DFT results

compound & symmetry & theory & remark & formation energy per atom [eV per atom] \\
\hline
ordered CoNiSi$_{0.5}$Ge$_{0.5}$ & P3m1 & PBEsol & - & -0.39 \\
AlB$_3$As$_4$ & Imm2 & LDA & doubtful: it includes the strain energy of another functional's geometry & 0.54 \\
Ta$_2$Br & C2/m & PBE & doubtful: it includes the strain energy of another functional's geometry & 0.17 \\
Pb$_2$TiVS$_6$ & Pmm2 & r2SCAN & doubtful: it includes the strain energy of another functional's geometry & -0.88 \\
GaSi$_2$VO$_8$ & I-4m2 & RPBE & - & -1.98 \\
HfZrSiTa & Pm & r2SCAN & - & -0.26 \\
V6PtSi & Pm-3 & r2SCAN & doubtful: it includes the strain energy of another functional's geometry & -0.47 \\
ordered W$_{0.5}$Mo$_{0.5}$S$_3$ & P4/mmm & BLYP & doubtful: it includes the strain energy of another functional's geometry & -0.13 \\